Computed values

MgN₂I₂ [No. 12] by r2SCAN+rVV10 shifted to the HSE06 gap → onset of direct absorption at 1 per μm 5.11 eV, computed onset above band gap 0.55 eV, onset of direct absorption at 10 per μm 5.61 eV, direct absorption at 589 nm 0.00 per μm, efficiency of an ideal solar cell 0.5 μm thick by direct absorption 0.0 %